| Compound | Symmetry | Theory | Lowest zone-centre optic mode frequency (negative when imaginary) [cm^-1] |
|---|---|---|---|
| ZrTaNi2Au2Al2 | P3m1 | PET-OMat-S (machine-learned potential) | 81.48 |